DFT results

Formula	Space group	Method	Remark	Result
monoclinic CaFO	C2/m	optB88-vdW	-	formation energy from the elements -3.4 eV atom⁻¹
hexagonal Ag3Co2Ti3	P-62m	PET-OMat-S (machine-learned potential)	without LO-TO splitting	highest-frequency Γ mode without LO–TO splitting 223 cm-1